Computed values

Formula, Symmetry, Theory, Formation energy per atom [eV/atom]
NiPSe, No. 60, r2SCAN+rVV10, -0.35